CrZrN2 (space group No. 187)
functional: DFT (PBE)
atomic volume: 10.3 A^3/atom

BiNbBaNaO6 (space group No. 216), at 12 GPa
functional: DFT (PBE)
atomic volume: 14.1 A^3/atom

aluminum niobate (space group No. 115), at 10 GPa
functional: CHGNet 0.3.0+D3(BJ) (machine-learned potential)
atomic volume: 9.5 A^3/atom

TaNbSe5 (space group Pm)
functional: DFT (PBE)
atomic volume: 33.9 A^3/atom